Calculated properties

| crystal | symmetry | system | functional | remark | result |
|---|---|---|---|---|---|
| adsorbed SiF2(CH3)2 on Mo(110) | - | - | r2SCAN+rVV10//rev-vdW-DF2 | the same calculation in rev-vdW-DF2 missed its lab check | ΔE_ads (negative for stable adsorption) -0.58 eV; formation energy with CH4(g), SiH4(g), HF(g) and H2(g) as reference species -3.05 eV |
| the aqueous reaction H7F2N3Si3 (SMILES F[Si]1(F)N[SiH2]N[SiH2]N1) + H2O → SiF2(OH)(NHSiH2NHSiH2NH2) | - | undissociated molecules at 1 mol/L in pure water, no explicit solvent | PBE0-D3(BJ)/SMD//B3LYP-D4 | checked against only a few measurements | Gibbs free energy change for the reaction at 25 °C -31.9 kJ mol⁻¹ |
| HexSH adsorbed on diamond(100)-(2×1), with one H on each dimer atom | - | coverage 0.99 per nm², intact | HSE06-D3//r2SCAN+rVV10 | not checked against measurements | binding energy to the surface (negative if bound) -0.63 eV |
| the gas-phase dissociative ionization e⁻ + Hf(NH2)3(NMe2) → Hf(NH2)3⁺ + NMe2 + 2 e⁻ | - | - | r2SCAN-D4//ωB97X-D3(BJ) | not checked against measurements | thermochemical reaction threshold ΔE(0 K) 9.62 eV |
| gas-phase dissociative electron attachment e⁻ + Hguan → CH3CHNHC(N(CH3)2)NCH(CH3)2 + CH3⁻ | - | parent molecule: N,N'-diisopropyl-N'',N''-dimethylguanidine | B2GP-PLYP-D3(BJ)//ωB97X-D3(BJ) | not checked against measurements | thermochemical reaction threshold ΔE(0 K) 3.45 eV |
| H2 on OH/H-terminated Si(100)-(2×1), one of each per dimer, with the OH groups all on one side of the dimer row | - | associative (non-dissociative) adsorption at 0.85 nm⁻² | HSE06-D3//r2SCAN+rVV10 | not checked against measurements | binding energy to the surface (negative if bound) -0.09 eV |
| wurtzite GaN with La on 33.3% of the cation sites | - | (0001) film at +1% biaxial strain, one quasi-random Ga32La16N48 cell, lowest unconstrained path found for polarization reversal in 48 formula units | HSE06 on r2SCAN+rVV10 geometries | - | calculated band-gap energy (at the transition state) 2.3 eV |
| SiH2N(CH3)2(a) → SiHN(CH3)2(a) + H(a) on the Si-terminated (111) face of NiSi2 | - | - | harmonic transition-state theory on r2SCAN+rVV10//rev-vdW-DF2 | the same calculation in rev-vdW-DF2 missed its lab check on barriers | log10 of the rate constant of the forward reaction in s⁻¹ at 200 °C 6.9; log10 of the rate constant of the forward reaction in s⁻¹ at 300 °C 8.0; log10 of the rate constant of the forward reaction in s⁻¹ at 400 °C 8.8; log10 of the site-normalized backward rate constant in s⁻¹ at unit coverages, 300 °C 5.6 |
| amorphous TiO2 surface with an OH density of 4.1 nm⁻² | - | H2O adsorbed on a full inhibitor layer of acetic acid (bound by AcOH + OH* → C2H3O2* + H2O; 4.1 per nm²), cell footprint 1.46 nm², gas pressure set to 10 Pa | transition-state theory on ωB97M-V//r2SCAN+rVV10 | r2SCAN+rVV10 missed its lab check on layers' densities and losses; includes a rearrangement of the surface; one patch of a glass that a learned potential made | log₁₀ of the equilibrium fractional surface coverage of the undissociated molecule at 250 °C, reactions excluded -7.9 |
| β-Si3N4 | P63/m | Re on Si's site, net spin 0 μB at charge -1 and 1 μB at charge -2, in a metastable form at charge -2 | r²SCAN | one charge is never the lowest (negative U); such values missed their lab check | emission FWHM at 0 K for hole capture in charge state -2 0.48 eV |
| Ta at the symmetric tilt GB in hcp Ru with boundary plane (11-23) and tilt axis [1-100] | - | 1.21 at/nm² of solute | r²SCAN | this method missed its lab check | minimum segregation energy over all sites, relative to the most stable bulk Ru site (negative if bound) -0.85 eV |
| isolated As⁰–Zr⁰ atom pair | - | lowest-energy state found, ratio of the interatomic potential to the unscreened nuclear repulsion | scalar-relativistic r2SCAN | not checked against measurements | screening function at an interatomic distance of 0.3 Å 0.133; screening function at an interatomic distance of 0.35 Å 0.104; screening function at an interatomic distance of 0.4 Å 0.0825; screening function at an interatomic distance of 0.45 Å 0.0666; screening function at an interatomic distance of 0.5 Å 0.0549; screening function at an interatomic distance of 0.6 Å 0.0352 |
| amorphous HfO2 surface with an OH density of 6.7 nm⁻² | - | reaction O-H* + HfCl4 → O-HfCl3* + HCl at a full inhibitor layer of (dimethylamino)trimethylsilane (bound by SiMe3(NMe2) + H* → SiC3H9* + C2H7N; 2.5 per nm²), less one molecule per cell,, simulation cell cross-section 1.19 nm² | optB88-vdW//r2SCAN+rVV10 | not checked against measurements; from a constrained structure, not a true saddle; one patch of a glass that a learned potential made; the products lie above the transition state | transition-state energy referenced to the reactants at infinite separation -1.02 eV; increase in TS energy caused by the inhibitor, relative to the uninhibited surface, each at its best site 0.47 eV |
| AlMe3 adsorbed on bare 4H-SiC(11-20) | - | associative (non-dissociative) adsorption at 0.93 nm⁻² | RPA@PBEsol//r2SCAN+rVV10 | not checked against measurements; counts from the monomer, though the vapour can be largely dimers | binding energy to the surface (negative if bound) -2.90 eV |
| one W atom on free-standing pristine graphene, at 4% biaxial tension | - | - | HSE06+rVV10 on r2SCAN+rVV10 geometries | not checked against measurements; assumes that the spin changes freely | through-sheet diffusion barrier from where the atom lands 3.79 eV |
| one added water molecule (whole or as two hydroxyls) in amorphous In-Zn oxide (In:Zn = 1:1) | - | at a site beside a void where it rests at charge 0 as two hydroxyls, with O bonded to In at 2.12 Å, Zn at 2.16 Å, Zn at 2.29 Å, and O bonded to Zn at 2.04 Å, In at 2.29 Å, In at 2.33 Å, Fermi level at the conduction band minimum, against water vapour | HISS | a learned potential made the glass; not checked against measurements, and a related check on crystals missed; without dispersion; one site in one model; includes a lasting rearrangement of the glass | energy of formation for charge state 0 -0.75 eV |